gallium monoarsenide [F-43m], S substituting for As at the As core of a 90° Shockley partial, Burgers vector 1/6⟨112⟩, line along ⟨110⟩, glide plane (111), core structure: glide set, with the double-period reconstruction, one defect per 16.0 Å of line
functional: HSE06 on r²SCAN geometries
remark: the same calculation in r2SCAN missed its lab check in Si; includes the potential of a charged line, which depends on the cell
defect–dislocation binding energy at E_F = E_V + 0.25 eV, positive for attraction: 0.09 eV
defect–dislocation binding energy at E_F = E_V + 1.11 eV, positive for attraction: 1.97 eV

carborundum [P6_3mc], vacancy on the Si sublattice at the C core of the 30° Shockley partial in the basal plane, 4H polytype, Burgers vector 1/3⟨1-100⟩, line along ⟨11-20⟩, glide plane (0001), core structure: glide set, with its core atoms paired along the line, one defect per 12.3 Å of line
functional: r2SCAN
remark: this method missed its lab check in Si; a neighbour fills the vacancy at the core or in the bulk
binding energy to the dislocation (positive = attractive) for a mid-gap Fermi level, charge state 0 at the core and +1 in the bulk: 3.00 eV
segregation energy to the dislocation for charge state +1, sign chosen so that positive means attraction: 2.68 eV
segregation energy to the dislocation for charge state 0, sign chosen so that positive means attraction: 3.42 eV
segregation energy to the dislocation for charge state -1, sign chosen so that positive means attraction: 2.87 eV

molybdenum [Im-3m], Sn_Mo at the 1/2⟨111⟩ edge dislocation, b = 1/2⟨111⟩, line direction ⟨112⟩, slip plane (110), defect spacing of 7.7 Å along the line
functional: r²SCAN on PBEsol geometries
remark: this method missed its lab check in other metals
dislocation binding energy E_b (E_b > 0 means attraction): 1.12 eV

elemental silicon [Fd-3m], Mg substituting for Si at the Lomer dislocation, Burgers vector 1/2⟨110⟩, line along ⟨110⟩, glide plane (001), core structure: 5/7 ring, one defect per 15.4 Å of line
functional: r2SCAN
remark: this method missed its lab check; the crystal between the cell's cores is strongly sheared
segregation energy to the dislocation for charge state -1, sign chosen so that positive means attraction: 1.95 eV
segregation energy to the dislocation for charge state -2, sign chosen so that positive means attraction: 2.09 eV

gallium mononitride [P6_3mc], Cu interstitial at an a-type TED, Burgers vector 1/3⟨11-20⟩, line along [0001], glide plane (1-100), core structure: 5/7 ring, one defect per 10.4 Å of line
functional: dielectric-dependent r²SCAN hybrid on r²SCAN geometries
remark: the same calculation in r2SCAN missed its lab check in Si
segregation energy to the dislocation for charge state +1, sign chosen so that positive means attraction: 3.55 eV

germanium [Fd-3m], interstitial lithium atom at a 30° Shockley partial dislocation, Burgers vector 1/6⟨112⟩, line along ⟨110⟩, glide plane (111), core structure: glide set, with its core atoms paired along the line, one defect per 16.1 Å of line
functional: r2SCAN
remark: this method missed its lab check in Si
defect–dislocation binding energy at E_F = E_V + 0.09 eV, positive for attraction: 0.37 eV
defect–dislocation binding energy at E_F = E_V + 0.23 eV, positive for attraction: 0.37 eV

wolfram [Im-3m], Ga solute substituting for W at the screw dislocation with Burgers vector 1/2⟨111⟩, b = 1/2⟨111⟩, line direction ⟨111⟩, defect spacing of 8.2 Å along the line
functional: r²SCAN on PBEsol geometries
remark: this method missed its lab check
dislocation binding energy E_b (E_b > 0 means attraction): 0.78 eV